| Compound | Space group | Case | experimental value | Method | Remark | Result |
|---|---|---|---|---|---|---|
| trigonal ordered Si0.5Ge0.5 | P-3m1, trigonal | - | - | PET-MAD-S 1.6 (machine-learned potential) | - | lowest optical phonon frequency at Γ (imaginary shown as negative) 94.50 cm^-1 |
| trigonal cadmium germanium nitride | P3m1, trigonal | - | - | RPBE | - | lowest optical phonon frequency at Γ (imaginary shown as negative) 75.13 cm^-1 |
| trigonal Cd2Mg6S5Se3 | P3m1, trigonal | - | - | PET-OMat-S (machine-learned potential) | - | lowest optical phonon frequency at Γ (imaginary shown as negative) 24.78 cm^-1 |
| graphite (carbon) | P63/mmc, hexagonal | under biaxial strain of +3% in the (0001) plane, other dimensions fixed | - | LDA | doubtful | lowest optical phonon frequency at Γ (imaginary shown as negative) -61.02 cm^-1 |
| RuAl2 | I4/mmm | at 15 GPa | - | PET-OMat-S (machine-learned potential) | - | lowest optical phonon frequency at Γ (imaginary shown as negative) 282.4 cm^-1 |
| alpha-calcium fluoride | - | - | electronic permittivity = 2.06 (fluorite, above 10^12 Hz), refractive index = 1.4339 (fluorite, at 589 nm); CaF2 (Fm-3m): size of the birefringence = 0.0025 (evaporated film, from columnar microstructure, optic axis normal to film) | r2SCAN | - | lowest optical phonon frequency at Γ (imaginary shown as negative) 263.2 cm^-1; direction-averaged optical dielectric constant 2.191; isotropically averaged refractive index n(λ → ∞) 1.480; optical birefringence (extraordinary minus ordinary) 0.000 |
| orthorhombic LiCuI2 | Pmn21, orthorhombic | - | - | PBEsol | - | lowest optical phonon frequency at Γ (imaginary shown as negative) 29.54 cm^-1; direction-averaged optical dielectric constant 4.646 |
| Ge2ZrSiO6 | P4/mmm | - | - | SevenNet-0 (machine-learned potential) | - | lowest optical phonon frequency at Γ (imaginary shown as negative) -366.9 cm^-1 |
| hafnium diselenide | - | 2D slab | - | PET-OMAD-S (machine-learned potential) | - | lowest optical phonon frequency at Γ (imaginary shown as negative) 94.16 cm^-1 |
| orthorhombic W2MoSi6 | C222, orthorhombic | - | - | PBEsol | - | lowest optical phonon frequency at Γ (imaginary shown as negative) 155.9 cm^-1 |
| orthorhombic MgMnSn2H6 | Amm2, orthorhombic | - | - | MACE-MPA-0 (machine-learned potential) | - | lowest optical phonon frequency at Γ (imaginary shown as negative) -162.3 cm^-1 |
| trigonal ordered Cd0.5Hg0.5Te | P3m1, trigonal | biaxial ε_∥ = +2%, (0001) plane | - | Stillinger-Weber (force field) | - | lowest optical phonon frequency at Γ (imaginary shown as negative) 45.09 cm^-1 |
| trigonal CdHgSSe | P3m1, trigonal | - | - | PBEsol | - | lowest optical phonon frequency at Γ (imaginary shown as negative) 27.84 cm^-1 |
| monoclinic SnGeSi2O8 | C2, monoclinic | - | - | LDA | doubtful: it relaxed to a cell whose proportions differ from the given one's by over 8% | lowest optical phonon frequency at Γ (imaginary shown as negative) 78.14 cm^-1 |
| L10 NiFe | P4/mmm, tetragonal | at 1.5 GPa | - | MACE-MPA-0 (machine-learned potential) | - | lowest optical phonon frequency at Γ (imaginary shown as negative) 170.5 cm^-1 |
| hexagonal silica | P6422, hexagonal | biaxial ε_∥ = +3%, (0001) plane | - | PET-OMat-S (machine-learned potential) | - | lowest optical phonon frequency at Γ (imaginary shown as negative) -75.00 cm^-1 |
| SnGeSi6 | R3m | - | - | r2SCAN | - | lowest optical phonon frequency at Γ (imaginary shown as negative) 98.48 cm^-1 |
| orthorhombic GaAl2AsSb2 | Imm2, orthorhombic | at 1.5 GPa | - | PET-OMat-S (machine-learned potential) | - | lowest optical phonon frequency at Γ (imaginary shown as negative) 61.23 cm^-1 |
| TiWC | P3m1 | at 2.5 GPa | - | r2SCAN | - | lowest optical phonon frequency at Γ (imaginary shown as negative) 182.2 cm^-1 |
| orthorhombic ordered Cd0.5Zn0.5O | Pmc21, orthorhombic | biaxial ε_∥ = +2.25%, (010) plane | - | PET-OMat-S (machine-learned potential) | - | lowest optical phonon frequency at Γ (imaginary shown as negative) 58.92 cm^-1 |
| hexagonal ordered Ge0.75Si0.25 | P-6m2, hexagonal | ε_[0001] = -2%, uniaxial | - | PET-OMAD-S (machine-learned potential) | - | lowest optical phonon frequency at Γ (imaginary shown as negative) 50.39 cm^-1 |
| NbMnCoAl | F-43m | -1.5% biaxial strain in the (001) plane, other dimensions held | - | PBEsol | - | lowest optical phonon frequency at Γ (imaginary shown as negative) 230.7 cm^-1 |
| cubic lithium oxide | Fm-3m, cubic | biaxial ε_∥ = +2.4%, (001) plane | - | SevenNet-l3i5 (machine-learned potential) | - | lowest optical phonon frequency at Γ (imaginary shown as negative) 332.1 cm^-1 |
| rhombohedral ordered CdSe0.5Te0.5 | R3m, rhombohedral | biaxial ε_∥ = +1.2%, (0001) plane | - | PET-OMat-S+D3(BJ) (machine-learned potential) | - | lowest optical phonon frequency at Γ (imaginary shown as negative) 27.03 cm^-1 |